Calculated properties

CaAgRhH6 (F-43m), neutral Ag vacancy, 72-atom cell, from the pure elements by AM05 (remark: doubtful: it includes the strain energy of another functional's geometry) -> E_form 1.79 eV
rhombohedral LaF2I (R-3m, #166), neutral F vacancy (6-fold site), 32 atoms per supercell, pure elements as reference by rVV10 -> E_form 6.20 eV
orthorhombic Au5Cu3 (Cmmm, #65), neutral Au vacancy (site 2 of 3), 32-atom host supercell, Au-rich regime by HSE (remark: doubtful: it includes the strain energy of another functional's geometry) -> E_form 0.89 eV
orthorhombic Cu14ZnSn (Amm2, #38), neutral Cu vacancy (site 5 of 7), 48 atoms per supercell, pure elements as reference by BEEF-vdW (remark: doubtful: it includes the strain energy of another functional's geometry) -> E_form 0.93 eV